First-principles data

[G0W0@r²SCAN (with r²SCAN's spin-orbit coupling added)] Hf1 O6 Te2 (P21/c, No. 14): calculated lowest direct G₀W₀ quasiparticle gap including SOC = 5.67 eV, calculated minimum direct gap minus fundamental gap from G0W0 with spin-orbit coupling = 0.00 eV
[G0W0@r²SCAN (with r²SCAN's spin-orbit coupling added)] K2TaNbO6 (R3m): calculated lowest direct G₀W₀ quasiparticle gap including SOC = 4.02 eV, calculated minimum direct gap minus fundamental gap from G0W0 with spin-orbit coupling = 0.00 eV